{"formula": "Cu₂ZnSiTe₂S₂", "sg": "Fmm2", "xc": "r2SCAN", "formation energy per atom [eV/atom]": -0.38}
{"formula": "HfZrTi₂Sb₂", "sg": "I4mm", "xc": "PBEsol", "formation energy per atom [eV/atom]": -0.63}
{"formula": "HfMoN₂", "sg": "Pnma", "xc": "r2SCAN", "formation energy per atom [eV/atom]": -1.26}
{"formula": "Ba₂CuO₃", "sg": "Immm", "xc": "rev-vdW-DF2", "formation energy per atom [eV/atom]": -2.16}
{"formula": "DyTiO₃Cl", "sg": "C2/m", "xc": "r2SCAN+rVV10", "formation energy per atom [eV/atom]": -3.48}
{"formula": "skutterudite SrRu₄Sb₁₂", "xc": "r2SCAN", "formation energy per atom [eV/atom]": -0.36}
{"formula": "LuV₂O₆", "sg": "P1̄", "xc": "r2SCAN+U", "formation energy per atom [eV/atom]": -2.87}
{"formula": "Zn₃TeSe₂", "sg": "Cc", "xc": "r2SCAN+rVV10", "formation energy per atom [eV/atom]": -0.72}